Computed values

Calculations on the Au(Al) defect in aluminum nitride (charge 0, spin 1, about C1 symmetry, nucleus: Al with 4 N at 1.87 to 1.89 Å, 3.22 Å from the atom with the most spin) with PBEsol on HSE06 geometries yield a ²⁷Al quadrupolar coupling constant of -2.64 MHz and a Voronoi atomic spin population ρ of 0.007 electrons.